Simulation summary

Crystal  System  Theory  Remark  Principal ³³S hyperfine value (smallest in size) [MHz]  Principal ³³S hyperfine value (middle in size) [MHz]  Principal ³³S hyperfine value (largest in size) [MHz]
wurtzite AlN  S(N)-Si(Al) associate, charge +1, spin 1/2, about Cs symmetry, nucleus: S with 3 Al at 2.23 to 2.27 Å and 1 Si at 2.30 Å, part of the defect, 2.3 Å from the atom with the most spin  HSE06  the isotropic part lacks core polarization  1.70  1.71  2.86
baddeleyite-type HfO2  S(O)-Sn(Hf) associate, charge +1, spin 1/2, on the O site with 3 Hf at a mean 2.08 Å, about C1 symmetry, nucleus: S with 1 Sn at 2.33 Å, 2 O at 2.37 to 2.61 Å and 3 Hf at 2.48 to 2.88 Å, part of the defect and with the most spin  HSE06  this charge is never the stable one; the isotropic part lacks core polarization  -21.9  -23.4  131